ordered GaP0.8Sb0.2 (I-4m2)
functional: HSE
lowest optical-branch frequency at the BZ center (negative for an imaginary mode): 58.58 1/cm

HfAl7 (Fm-3m)
functional: GGA-PBEsol
Poisson's ratio (Voigt–Reuss–Hill average): 0.303
longitudinal sound speed in the polycrystalline material: 5.744 km/s
polycrystalline transverse sound velocity: 3.054 km/s
θD from the mean sound velocity: 397.4 K